Computed values

amorphous SiO2 with 4.1 OH per nm², reaction CH3O3S* + H* → MeSO3H at a full inhibitor layer of methanesulfonic acid (bound by MeSO3H + OH* → CH3SO3* + H2O; 3.4 per nm²), 1.45 nm² cell | transition-state theory on ωB97M-V//r2SCAN+rVV10 (remark: r2SCAN+rVV10 missed its lab check on layers' densities and losses; one patch of a glass that a learned potential made; the adsorbed product is no minimum; the loss may only thin the layer; the products lie above the transition state; the slab has a lower form) | log10(r<sub>net</sub> / s⁻¹) per site at 150 °C, competing reactions neglected -6.5 | log10(r<sub>net</sub> / s⁻¹) per site at 250 °C, competing reactions neglected -1.8 | log10(r<sub>net</sub> / s⁻¹) per site at 350 °C, competing reactions neglected 1.4 | log10(r<sub>net</sub> / s⁻¹) per site at 450 °C, competing reactions neglected 3.6